First-principles data

With r2SCAN meta-GGA, we obtain for hydrogen interstitial defect in amorphous In-Ga-Zn oxide of metal composition In:Ga:Zn = 5:1:3 (charge +1, as a hydroxyl whose O is bonded to In at 2.21 Å, In at 2.33 Å, In at 2.44 Å, with the next O 1.68 Å from H) (remark: a learned potential made the glass; this method's wavenumbers just missed their lab check) a calculated harmonic O-H stretch frequency of 2935 cm⁻¹, a d_O-H of 1.005 angstrom and a Bader charge of H of 0.61 e. Calculations on interstitial H in amorphous Ga-Zn oxide (Ga:Zn = 1:2) (charge +1, as a hydroxyl whose O is bonded to Ga at 1.87 Å, Zn at 2.08 Å, Zn at 2.20 Å, with the next O 2.22 Å from H) with r2SCAN meta-GGA (remark: a learned potential made the glass; this method's wavenumbers just missed their lab check) yield a calculated harmonic O-H stretch frequency of 3604 cm⁻¹, a d_O-H of 0.974 angstrom and a Bader charge of H of 0.62 e. Calculations on interstitial H in amorphous In-Si oxide (In:Si = 5:1) (charge +1, as a hydroxyl whose O is bonded to In at 2.25 Å, In at 2.30 Å, In at 2.32 Å, with the next O 2.3 Å from H) with r2SCAN meta-GGA (remark: a learned potential made the glass; this method's wavenumbers just missed their lab check) yield a calculated harmonic O-H stretch frequency of 3640 cm⁻¹, a d_O-H of 0.973 angstrom and a Bader charge of H of 0.60 e. With r2SCAN meta-GGA, we obtain for interstitial H in amorphous InGaZnO4 of low density (4.75 g/cm³) (charge -1, as a hydroxyl whose O is bonded to Zn at 2.00 Å, Zn at 2.04 Å, with the next O 2.8 Å from H) (remark: a learned potential made the glass; this method's wavenumbers just missed their lab check) a calculated harmonic O-H stretch frequency of 3712 cm⁻¹, a d_O-H of 0.968 angstrom and a Bader charge of H of 0.57 e. Calculations on H_i defect in amorphous Ga-Zn oxide, cation ratio Ga:Zn = 2:1 (charge +1, as a hydroxyl whose O is bonded to Ga at 1.92 Å, Zn at 2.01 Å, Zn at 2.18 Å, with the next O 1.81 Å from H) with r2SCAN meta-GGA (remark: a learned potential made the glass; this method's wavenumbers just missed their lab check) yield a calculated harmonic O-H stretch frequency of 3353 cm⁻¹, a d_O-H of 0.985 angstrom and a Bader charge of H of 0.63 e. With r2SCAN meta-GGA, we obtain for interstitial H in amorphous In-Ga-Zn oxide (In:Ga:Zn = 2:1:1) (charge -1, as a hydroxyl whose O is bonded to In at 2.24 Å, In at 2.35 Å, In at 2.48 Å, with the next O 2.55 Å from H) (remark: a learned potential made the glass; this method's wavenumbers just missed their lab check) a calculated harmonic O-H stretch frequency of 3720 cm⁻¹, a d_O-H of 0.968 angstrom and a Bader charge of H of 0.56 e. With r2SCAN meta-GGA, we obtain for H_i defect in amorphous In-Zn oxide, cation ratio In:Zn = 5:1 (charge +1, as a hydroxyl whose O is bonded to In at 2.16 Å, In at 2.17 Å, with the next O 1.64 Å from H) (remark: a learned potential made the glass; this method's wavenumbers just missed their lab check) a calculated harmonic O-H stretch frequency of 3006 cm⁻¹, a d_O-H of 1.001 angstrom and a Bader charge of H of 0.62 e. With r2SCAN meta-GGA, we obtain for hydrogen interstitial defect in amorphous In-Ga-Zn oxide of metal composition In:Ga:Zn = 2:1:2 (charge +1, as a hydroxyl whose O is bonded to In at 2.12 Å, Zn at 2.15 Å, In at 2.34 Å, with the next O 1.58 Å from H) (remark: a learned potential made the glass; this method's wavenumbers just missed their lab check) a calculated harmonic O-H stretch frequency of 2886 cm⁻¹, a d_O-H of 1.005 angstrom and a Bader charge of H of 0.63 e. Calculations on interstitial H in amorphous In-Sn-Zn oxide (In:Sn:Zn = 3:1:2) (charge +1, as a hydroxyl whose O is bonded to Zn at 2.05 Å, In at 2.25 Å, In at 2.27 Å, with the next O 2.45 Å from H) with r2SCAN meta-GGA (remark: a learned potential made the glass; this method's wavenumbers just missed their lab check) yield a calculated harmonic O-H stretch frequency of 3718 cm⁻¹, a d_O-H of 0.968 angstrom and a Bader charge of H of 0.58 e. Calculations on H_i defect in amorphous In-Ga oxide, cation ratio In:Ga = 1:1 (charge -1, as a hydroxyl whose O is bonded to Ga at 2.13 Å, In at 2.24 Å, In at 2.36 Å, In at 2.57 Å, with the next O 1.62 Å from H) with r2SCAN meta-GGA (remark: a learned potential made the glass; this method's wavenumbers just missed their lab check) yield a calculated harmonic O-H stretch frequency of 2812 cm⁻¹, a d_O-H of 1.011 angstrom and a Bader charge of H of 0.63 e. With r2SCAN meta-GGA, we obtain for hydrogen interstitial defect in amorphous In-Ga-Zn oxide of metal composition In:Ga:Zn = 3:2:1 (charge +1, as a hydroxyl whose O is bonded to Zn at 2.14 Å, In at 2.18 Å, In at 2.36 Å, In at 2.50 Å, with the next O 1.79 Å from H) (remark: a learned potential made the glass; this method's wavenumbers just missed their lab check) a calculated harmonic O-H stretch frequency of 3439 cm⁻¹, a d_O-H of 0.978 angstrom and a Bader charge of H of 0.59 e. Calculations on hydrogen interstitial defect in amorphous In-Ga-Zn oxide of metal composition In:Ga:Zn = 1:4:1 (charge -1, as a hydroxyl whose O is bonded to Ga at 1.97 Å, Ga at 2.04 Å, Zn at 2.09 Å, with the next O 1.77 Å from H) with r2SCAN meta-GGA (remark: a learned potential made the glass; this method's wavenumbers just missed their lab check) yield a calculated harmonic O-H stretch frequency of 3055 cm⁻¹, a d_O-H of 1.002 angstrom and a Bader charge of H of 0.62 e. Calculations on hydrogen interstitial defect in amorphous In-Ga-Zn oxide of metal composition In:Ga:Zn = 3:1:2 (charge -1, as a hydroxyl whose O is bonded to Zn at 2.08 Å, In at 2.27 Å, In at 2.31 Å, with the next O 2.08 Å from H) with r2SCAN meta-GGA (remark: a learned potential made the glass; this method's wavenumbers just missed their lab check) yield a calculated harmonic O-H stretch frequency of 3553 cm⁻¹, a d_O-H of 0.976 angstrom and a Bader charge of H of 0.59 e. Calculations on interstitial H in amorphous Ga-Zn oxide (Ga:Zn = 5:1) (charge +1, as a hydroxyl whose O is bonded to Ga at 1.86 Å, Ga at 1.90 Å, with the next O 1.78 Å from H) with r2SCAN meta-GGA (remark: a learned potential made the glass; this method's wavenumbers just missed their lab check) yield a calculated harmonic O-H stretch frequency of 3368 cm⁻¹, a d_O-H of 0.983 angstrom and a Bader charge of H of 0.64 e. With r2SCAN meta-GGA, we obtain for interstitial H in amorphous In-Ga-Zn oxide (In:Ga:Zn = 2:1:3) (charge -1, as a hydroxyl whose O is bonded to Zn at 2.03 Å, Zn at 2.10 Å, Zn at 2.10 Å, with the next O 1.61 Å from H) (remark: a learned potential made the glass; this method's wavenumbers just missed their lab check) a calculated harmonic O-H stretch frequency of 2812 cm⁻¹, a d_O-H of 1.010 angstrom and a Bader charge of H of 0.63 e. Calculations on H_i defect in amorphous In-Ga oxide, cation ratio In:Ga = 2:1 (charge -1, as a hydroxyl whose O is bonded to Ga at 2.03 Å, In at 2.13 Å, In at 2.31 Å, with the next O 1.35 Å from H) with r2SCAN meta-GGA (remark: a learned potential made the glass; this method's wavenumbers just missed their lab check) yield a calculated harmonic O-H stretch frequency of 1958 cm⁻¹, a d_O-H of 1.063 angstrom and a Bader charge of H of 0.64 e.